Simulation summary

According to GGA-PBEsol, Li5Mg in #187 has an average volume per atom of 21 A^3/atom.